Computed values

## InS [Pnnm], started as Pnnm
DFT-PBE results
computed energy band gap: 1.45 eV
lab value: band gap = 1.9 eV (orthorhombic)

## Al5Ga3Te4Se4, 2D slab
DFT-PBEsol results
remark: doubtful
ionisation energy: 5.15 eV

## trigonal TaSiC2 [P3m1, #156], P3m1 order with 12% unlike pairs
DFT-PBEsol results
ΔEf: -0.03 eV/atom

## Sr2ZrTiO6 [I4/m], at 2 GPa
PW91 results
computed smallest direct gap: 2.657 eV

## Cd2SSe [P-4m2], +2% uniaxial strain along [100]
HSE06@PBE results
computed energy band gap: 1.47 eV

## hexagonal HfMoN2 [P-6m2, #187]
DFT-r2SCAN results
remark: doubtful: it includes the strain energy of another functional's geometry
ΔEf: -0.94 eV/atom

## tetragonal ZnSnO2 [I4mm, #107]
DFT (LDA) results
remark: without LO-TO splitting
ω_max(Γ): 553 cm-1

## orthorhombic ZrNbCrN3 [Imm2, #44], on the lattice of TaNbCrN3
DFT-PBEsol results
average nearest-neighbor distance: 2.097 Å
average nearest-neighbor distance at the 6-coordinate Zr site: 2.187 Å